* YMnRuSi2 (space group I-4m2, No. 119): HISS density of states N(E) averaged over approximately E_F ± 0.4 eV 0.275 states/eV per atom, spin polarization P close to the Fermi level -0.43 %, highest spin moment of any atom 3.916 μB, E_mix (ref. YMn2Si2 and YRu2Si2, both I4/mmm) 28.90 meV/atom
* TiVMoRu (space group F-43m), on the lattice of TiVMoCo: SCAN density of states N(E) averaged over approximately E_F ± 0.2 eV 0.716 states/eV per atom, ⟨v_F⟩ 4.435 10⁵ m/s
* Mg3AlGaO6 (space group R3m, No. 160): r2SCAN50+SOC calculated smallest valence-to-conduction band gap at the same k-point 8.233 eV
* Sc3RbCu2O6 (space group C2/m, No. 12): AK13 average electron effective mass 0.91 m0
* beta-BaHfP2O8: revPBE0 calculated smallest valence-to-conduction band gap at the same k-point 7.142 eV
* Sc4S3O4 (space group Amm2): PBEsol K_0 118 GPa
* LiMn3S4F2 (space group P-3m1, No. 164): rVV10 lowest zone-centre optic mode frequency (negative when imaginary) 29.91 cm⁻¹
* Mn2CoGe (space group F-43m, No. 216): MACE-MPA-0 (machine-learned potential) lowest zone-centre optic mode frequency (negative when imaginary) 206.9 cm⁻¹
* MoPtNi2 (space group Pmm2, No. 25): SevenNet-0 (machine-learned potential) (remark: without LO-TO splitting) top zone-centre optical mode 245 cm⁻¹
* CsAlSe2 (space group Ama2, No. 40): PET-OMAD-S (machine-learned potential) enthalpy of formation -1.15 eV atom⁻¹
* Zr2CuAs4 (space group P-4m2, No. 115), (001) in-plane biaxial strain of -0.75%: r2SCAN+SOC mean atomic volume 18.4 Å³ per atom
* RhCuTe4 (space group P2/m, No. 10): optB88-vdW density of states N(E) averaged over approximately E_F ± 0.2 eV 0.348 states/eV per atom